Calculated properties

We ran detailed balance with unit sticking on optB88-vdW//rev-vdW-DF2 on cyclo[CH(SiCl₃)CHCHCHCH] on Si-terminated tetragonal MoSi₂(112) (remark: the same calculation in rev-vdW-DF2 missed its lab check on binding energies) and found that its log10(k_d/s⁻¹) for desorption at 200 °C is -1.2, its log10(k_d/s⁻¹) for desorption at 300 °C is 2.3 and its log10(k_d/s⁻¹) for desorption at 400 °C is 4.8.